{"formula": "SiH3SiHSiH3 adsorbed on Co/Si-terminated CoSi(100) precovered with 3.2 Me-amd per nm²", "case": "1.56 nm² cell, Me-amd: N,N'-dimethylacetamidinate", "xc": "r2SCAN+rVV10//rev-vdW-DF2", "remark": "the same calculation in rev-vdW-DF2 missed its lab check on clean surfaces; the layer has a lower arrangement that the search missed; the slab's lower magnetic state isn't used", "E_form using SiH₄ gas and H₂ gas as references [eV]": -0.05}
{"formula": "Si(OSiH₃)(OH)₂–OSiH₃ + H₃O⁺(aq) (Si–O acid hydrolysis, SiO₂ cluster model)", "case": "no further explicit waters, etchant at 1 mol/L, associative path", "xc": "ωB97M-V/C-PCM//B3LYP-D4", "remark": "this method missed its lab check; with so few waters the separated reactants lie too high, so the etchant seems too reactive", "Gibbs energy change ΔG for forming the prereaction complex from the separated reactants at 25 °C [kJ/mol]": -9.2, "activation free energy from the separated reactants to the first transition state (Si–O bond formation) at 25 °C [kJ/mol]": 48.7, "G_rel of the intermediate (adduct, 25 °C, separated reactants as reference) [kJ/mol]": 33.2, "Gibbs free energy of TS2 (Si–O bond cleavage) relative to the separated reactants at 25 °C [kJ/mol]": 46.3, "ΔGPC relative to isolated reactants (T = 25 °C) [kJ/mol]": 19.9}
{"formula": "non-crystalline In-Ga oxide of metal composition In:Ga = 3:1", "case": "In atom (bonded to 6 O; 3.28 Å from the defect) at interstitial H (charge -1; as H on metal; nearest metals Ga at 1.7 Å, In at 2.3 Å, Ga at 2.9 Å, Ga at 3.2 Å and In at 3.3 Å)", "xc": "HSE06 on r2SCAN geometries", "remark": "such values missed their lab check, which had only other elements; a learned potential made the glass; usually not the lowest form at this charge", "C_Q(¹¹⁵In) [MHz]": 203}
{"formula": "ZrC", "sg": "Fm-3m", "case": "dissolved Ta, rich limits set by the pure elements or spontaneous vacancies, ignoring other compounds", "xc": "RPBE on r2SCAN geometries", "remark": "not checked against measurements", "equilibrium Ea for interstitial diffusion from the ground-state site, Zr-rich [eV]": 10.65, "equilibrium Ea for interstitial diffusion from the ground-state site, C-rich [eV]": 11.53}
{"formula": "4H-SiC", "case": "F replacing C complexed with P replacing C (FC–PC), 4H polytype, charge +1, spin 1/2, on the quasi-cubic site of C and the quasi-cubic site of C, about C1 symmetry, nucleus: P with 4 Si at 2.16 to 2.24 Å, part of the defect, 3.54 Å from the atom with the most spin", "xc": "hybrid DFT (HSE06)", "remark": "the isotropic part lacks core polarization", "³¹P isotropic hyperfine interaction a_iso [MHz]": 53.8, "anisotropic part of the ³¹P hyperfine tensor, (A∥ − a_iso)/2 [MHz]": 6.31}
{"formula": "reaction Ni(dmap)2* → Ni(dmap)* + dmap* on Ni/Si-terminated NiSi(111) precovered with 10.4 O per nm²", "case": "1.54 nm² cell, dmap: 1-dimethylamino-2-propoxide", "xc": "harmonic transition-state theory on optB88-vdW//rev-vdW-DF2", "remark": "the same calculation in rev-vdW-DF2 missed its lab check on clean surfaces' barriers; the layer has a lower arrangement that the search missed; the barrier may be far too high, as the path may not begin at the reactant's lowest pose; the surface itself rearranges; counts from the reactant's rearranged layer; the top may be too high, as its layer is in a higher form than the reactant's; may include a further rebuilding of the surface; a lower path may have been missed; any barrier to entering the layer is left out", "log10 of the reactive uptake coefficient at 300 °C, excluding site blocking by the layer": 0.0}
{"formula": "zirconium nitride (ZrN)", "sg": "Fm3̄m, #225", "case": "In replacing N (InN)", "xc": "DFT (r2SCAN)", "remark": "not checked against measurements", "In impurity formation energy, referenced to bulk In and N₂ [eV]": 10.45}
{"formula": "slab model of the orthorhombic Pca21 Hf₀.₅Zr₀.₅O₂ (101) surface (free-standing, 8 cation layers)", "case": "polar axis c, Hf and Zr in alternate planes, with 1 × (OH⁻ added on the positive face and H⁺ added on the negative face) per 37 Å² cell", "xc": "r2SCAN+rVV10", "remark": "not checked against measurements; the bare film is only metastable", "reaction energy relative to the bare film per pair of charges added to the surfaces, with uptake of H₂O (negative if favorable) [eV]": -3.410}
{"formula": "O at an interstitial site in amorphous In-Ga oxide (In:Ga = 1:1 at. ratio)", "case": "at a site where it rests at charge 0 as a peroxide ion, with O bonded to Ga at 2.00 Å, In at 2.16 Å, and O bonded to In at 2.22 Å, In at 2.34 Å, In at 2.53 Å", "xc": "hybrid DFT (HSE06)", "remark": "a learned potential made the glass; not checked against measurements, and a related check on crystals missed; one site in one model; includes a lasting rearrangement of the glass", "transition level (0/2-) above Ev [eV]": 1.55}
{"formula": "Ge(111):H, one H on each top Ge atom, after substituting Cl for 7.2 H per nm²", "case": "reaction H(surface) + 1/2 Cl2(g) → Cl(surface) + 1/2 H2(g), 1.25 nm² cell", "xc": "r2SCAN+rVV10", "remark": "this method missed its lab check on metals", "avg. reaction energy, zero to current coverage [eV]": -1.59}
{"formula": "indium aluminum phosphide (InAlP₂)", "sg": "P4̄m2, #115", "case": "Na replacing Al (NaAl)", "xc": "r2SCAN with HSE06 band edges + a polaron self-interaction correction", "ZPL of the conduction-band-to-defect transition (initial charge state -1) [eV]": 1.41, "lattice reorganization energy λ (e⁻ capture, initial q = -1) [eV]": 0.34, "average phonon energy ⟨ħω⟩ for electron trapping at a defect of charge -1 [meV]": 29, "Huang–Rhys factor (lower bound) for electron capture in the -1 charge state": 11.6, "classical energy barrier to non-radiative electron capture by the defect in charge state -1 [eV]": 0.86, "emission FWHM at 300 K for electron capture in charge state -1 [eV]": 0.33}
{"formula": "amorphous TiN with one added Li atom", "case": "relaxed from the largest voids, mean over sites", "xc": "RPBE on r2SCAN geometries", "remark": "the same calculation in r2SCAN missed its lab check; a learned potential made the glass; other atoms move most in some hops; the glass settled further at some sites; some hops end in hardly any well; an estimate, as the glass settled further at some sites; single hops understate the barrier to diffusion", "solution energy at the saddle point of the lowest-barrier hop, relative to bulk Li [eV]": 0.66}